Q: What does HSE06 on r²SCAN geometries give for an In atom (bonded to 5 O and 1 H; to 5 O without the defect; 2.03 Å from the defect) at interstitial H (charge -1; as H on metal; nearest metals In at 1.8 Å, In at 2.0 Å, In at 3.1 Å, In at 3.4 Å and In at 3.4 Å) in amorphous In2O3 (remark: such values missed their lab check, which had only other elements; a learned potential made the glass; usually not the lowest form at this charge; includes a lasting rearrangement of the glass; the sign means little, as η is near 1)?
A: The ¹¹⁵In NQCC (C_Q) is 156 MHz.